[ωB97M-V//ωB97X-D3(BJ)] the gas-phase dissociation WCp2H → WCpH + Cp (remark: not checked against measurements): BDE at 0 K = 5.41 eV